r²SCAN+SOC gives electron transport in tristrontium silicate in P4/ncc a S at carrier concentration 1e+18 cm⁻³ and T = 600 K of -474 μV/K, a S at carrier concentration 1e+19 cm⁻³ and T = 600 K of -280 μV/K, a S at carrier concentration 1e+20 cm⁻³ and T = 600 K of -114 μV/K and a S at carrier concentration 1e+21 cm⁻³ and T = 600 K of -73 μV/K.
r²SCAN+SOC gives electron transport in BaMgSi in P4/nmm (remark: The undoped crystal's own electrons and holes change the coefficient by 10 μV/K or more up to 10²⁰ per cm³ at 300 K, up to 10²⁰ at 600 K and up to 10²⁰ at 900 K, and the second set's often at heavier doping and lower temperature too. Those values, of which some even have their sign reversed, hang on the overlap, and on giving electrons and holes the same relaxation time. r2SCAN can close a real gap. HSE06 gives these bands no gap) a S at carrier concentration 1e+18 cm⁻³ and T = 600 K of 18 μV/K, a S at carrier concentration 1e+19 cm⁻³ and T = 600 K of 18 μV/K, a S at carrier concentration 1e+20 cm⁻³ and T = 600 K of 12 μV/K and a S at carrier concentration 1e+21 cm⁻³ and T = 600 K of -36 μV/K.
HSE06+SOC predicts that electron transport in tribarium tungstate in P-1 has a S at carrier concentration 1e+18 cm⁻³ and T = 600 K of -652 μV/K, a S at carrier concentration 1e+19 cm⁻³ and T = 600 K of -454 μV/K, a S at carrier concentration 1e+20 cm⁻³ and T = 600 K of -262 μV/K and a S at carrier concentration 1e+21 cm⁻³ and T = 600 K of -102 μV/K.
r²SCAN+SOC gives holes in the valence band of GeHf3O8 in I-42m a S at carrier concentration 1e+18 cm⁻³ and T = 600 K of 809 μV/K, a S at carrier concentration 1e+19 cm⁻³ and T = 600 K of 611 μV/K, a S at carrier concentration 1e+20 cm⁻³ and T = 600 K of 414 μV/K and a S at carrier concentration 1e+21 cm⁻³ and T = 600 K of 228 μV/K.
r²SCAN+SOC gives electron transport in Ba3OSb2 in Pbam (remark: The undoped crystal's own electrons and holes change the coefficient by 10 μV/K or more up to 10¹⁸ per cm³ at 600 K and up to 10¹⁹ at 900 K, and the second set's often at heavier doping and lower temperature too. Those values hang on the gap, and on giving electrons and holes the same relaxation time. r2SCAN usually makes a gap too narrow. HSE06 gives these bands a gap of 0.90 eV) a S at carrier concentration 1e+18 cm⁻³ and T = 600 K of -533 μV/K, a S at carrier concentration 1e+19 cm⁻³ and T = 600 K of -451 μV/K, a S at carrier concentration 1e+20 cm⁻³ and T = 600 K of -258 μV/K and a S at carrier concentration 1e+21 cm⁻³ and T = 600 K of -91 μV/K.
r²SCAN+SOC gives holes in the valence band of LiO4Rb2V in Cmc2_1 (remark: The holes are so heavy that they may hop rather than move in bands, which the calculation assumes) a S at carrier concentration 1e+18 cm⁻³ and T = 600 K of 805 μV/K, a S at carrier concentration 1e+19 cm⁻³ and T = 600 K of 607 μV/K, a S at carrier concentration 1e+20 cm⁻³ and T = 600 K of 408 μV/K and a S at carrier concentration 1e+21 cm⁻³ and T = 600 K of 211 μV/K.
r²SCAN+SOC predicts that electrons in Al2MoO6 in P42/mnm (remark: The undoped crystal's own electrons and holes change the coefficient by 10 μV/K or more up to 10¹⁸ per cm³ at 900 K, and the second set's often at heavier doping and lower temperature too. Those values hang on the gap, and on giving electrons and holes the same relaxation time. r2SCAN usually makes a gap too narrow. HSE06 gives these bands a gap of 2.21 eV) has a S at carrier concentration 1e+18 cm⁻³ and T = 600 K of -620 μV/K, a S at carrier concentration 1e+19 cm⁻³ and T = 600 K of -422 μV/K, a S at carrier concentration 1e+20 cm⁻³ and T = 600 K of -231 μV/K and a S at carrier concentration 1e+21 cm⁻³ and T = 600 K of -85 μV/K.
r²SCAN+SOC predicts that electron transport in LaMoO6Sc in P312 has a S at carrier concentration 1e+18 cm⁻³ and T = 600 K of -768 μV/K, a S at carrier concentration 1e+19 cm⁻³ and T = 600 K of -569 μV/K, a S at carrier concentration 1e+20 cm⁻³ and T = 600 K of -373 μV/K and a S at carrier concentration 1e+21 cm⁻³ and T = 600 K of -189 μV/K.
HSE06+SOC gives electrons in ScMo2O7F in P2/c a S at carrier concentration 1e+18 cm⁻³ and T = 600 K of -662 μV/K, a S at carrier concentration 1e+19 cm⁻³ and T = 600 K of -464 μV/K, a S at carrier concentration 1e+20 cm⁻³ and T = 600 K of -266 μV/K and a S at carrier concentration 1e+21 cm⁻³ and T = 600 K of -82 μV/K.
HSE06+SOC gives holes in LiGa in Fd-3m a S at carrier concentration 1e+18 cm⁻³ and T = 600 K of 2 μV/K, a S at carrier concentration 1e+19 cm⁻³ and T = 600 K of 3 μV/K, a S at carrier concentration 1e+20 cm⁻³ and T = 600 K of 13 μV/K and a S at carrier concentration 1e+21 cm⁻³ and T = 600 K of 24 μV/K.
HSE06+SOC gives holes in the valence band of 2H-molybdenum diselenide a S at carrier concentration 1e+18 cm⁻³ and T = 600 K of 576 μV/K, a S at carrier concentration 1e+19 cm⁻³ and T = 600 K of 379 μV/K, a S at carrier concentration 1e+20 cm⁻³ and T = 600 K of 199 μV/K and a S at carrier concentration 1e+21 cm⁻³ and T = 600 K of 82 μV/K.
r²SCAN+SOC predicts that electron transport in lithium dihydrogen arsenate in Pna2_1 has a S at carrier concentration 1e+18 cm⁻³ and T = 600 K of -515 μV/K, a S at carrier concentration 1e+19 cm⁻³ and T = 600 K of -318 μV/K and a S at carrier concentration 1e+20 cm⁻³ and T = 600 K of -140 μV/K.